Computed values

| Crystal | Space group | System | Functional | Result |
|---|---|---|---|---|
| AlF6HgRb | P312 | - | DFT (PBEsol) | lowest Γ-point phonon frequency excluding acoustic modes (imaginary reported as negative) 45.98 cm-1; orientationally averaged electronic relative permittivity ε_r,∞ 2.163; directionally averaged long-wavelength refractive index 1.471; optical birefringence (extraordinary minus ordinary) -0.102 |
| Ag3Au2In | P-6m2 | - | HSE06 hybrid DFT | density of states N(E) averaged over approximately E_F ± 0.2 eV 0.214 states/eV per atom |
| Ge3O4 | P21/c | +1.5% uniaxial strain along [001] | optB88-vdW | lowest Γ-point phonon frequency excluding acoustic modes (imaginary reported as negative) 99.06 cm-1 |
| Sr4SeS2Te | Pmmm | on the lattice of Ba4SeS2Te | DD-r2SCANH | calculated bandgap energy 4.01 eV |